DFT-r2SCAN predicts that Mn3Co3Sn2 (P4mm, tetragonal) (remark: not the ground state) has a magnetization M of 1.62 μ_B/atom.